First-principles data

compound; symmetry; system; theory; remark; result
Sr7V4Te12O41; P-1; Sb dopant on a Te site (Sb_{Te}); r2SCAN, against HSE06's band edges; -; "E_C − E_D 2.22 eV; deepest defect level measured from the nearest band edge 1.77 eV; dopant acceptor level above the VBM 1.77 eV"
Ag2CdSiTeS3; Cm; Ni dopant on an Ag site (NiAg); r2SCAN, against HSE06's band edges; -; "E_C − E_D 0.97 eV; deepest defect level measured from the nearest band edge 0.53 eV"
Cu2HgGeSe2S2; C2; interstitial Zn; r2SCAN, against HSE06's band edges; -; "E_C − E_D 0.14 eV; deepest defect level measured from the nearest band edge 0.14 eV"
SrCaZn2As3; C2/m; Co interstitial (Co_{i}); r2SCAN, against HSE06's band edges; -; "E_C − E_D 0.35 eV; deepest defect level measured from the nearest band edge 0.35 eV"
SrZn2O3; Immm; N interstitial (N_{i}); r2SCAN, against HSE06's band edges; -; "E_C − E_D 1.63 eV; acceptor level above the VBM 1.90 eV; deepest defect level measured from the nearest band edge 1.35 eV"
CdZnS2; P-4m2; Ge dopant on a S site (GeS); r2SCAN, against HSE06's band edges; -; "E_C − E_D 1.74 eV; acceptor level above the VBM 1.69 eV; deepest defect level measured from the nearest band edge 0.85 eV"
pyrochlore Sc2Si2O7; -; Sb interstitial (Sb_{i}); r2SCAN, against HSE06's band edges; -; "E_C − E_D 1.47 eV; deepest defect level measured from the nearest band edge 2.10 eV"
high-temperature BaGeO3; -; Ni interstitial (Ni_{i}); r2SCAN, against HSE06's band edges; -; "E_C − E_D 1.27 eV; deepest defect level measured from the nearest band edge 2.52 eV"
B1 PbSe; -; Zn interstitial (Zn_{i}); a hydrogen-like model (on r2SCAN+rVV10's band mass); a hydrogen-like estimate; "E_C − E_D 0.00 eV; deepest defect level measured from the nearest band edge 0.00 eV"
zinc-blende AlP; F-43m; interstitial Si; r2SCAN, against HSE06's band edges; -; "E_C − E_D 0.63 eV; deepest defect level measured from the nearest band edge 0.81 eV"
SiB3; Imma; Ni on B's site; r2SCAN, against HSE06's band edges; -; "E_C − E_D 1.24 eV; acceptor level above the VBM 1.39 eV; deepest defect level measured from the nearest band edge 0.94 eV"
chalcopyrite ZnGeSb2; I-42d; Cu interstitial (Cu_{i}); a hydrogen-like model (on r2SCAN's band mass); a hydrogen-like estimate; "E_C − E_D 0.00 eV; deepest defect level measured from the nearest band edge 0.00 eV"
B4 ZnO; -; K interstitial (K_{i}); a hydrogen-like model (on r2SCAN's band mass); a hydrogen-like estimate; "E_C − E_D 0.03 eV; deepest defect level measured from the nearest band edge 0.03 eV"
Mg5Te4Se; P3m1; Bi on Te's site; r2SCAN+rVV10, against HSE06's band edges; -; "E_C − E_D 2.32 eV; acceptor level above the VBM 1.35 eV; deepest defect level measured from the nearest band edge 1.35 eV"
Al2HfO5; Cmcm; Cl interstitial (Cl_{i}); r2SCAN, against HSE06's band edges; -; "E_C − E_D 4.76 eV; acceptor level above the VBM 2.05 eV; deepest defect level measured from the nearest band edge 2.05 eV"
Ba2SiTe4; P21/m; interstitial Ni; r2SCAN+rVV10, against HSE06's band edges; -; "E_C − E_D 1.29 eV; deepest defect level measured from the nearest band edge 0.48 eV"